Compound & Functional & Remark & ΔE_rxn (species adsorbed separately) [eV] \\
\hline
loss of one Br atom from adsorbed SiBr2Cl to the surface, forming SiBrCl* and Br*, on Si-terminated WSi2(112) in the tetragonal phase & rev-vdW-DF2 & not checked against measurements & -0.47 \\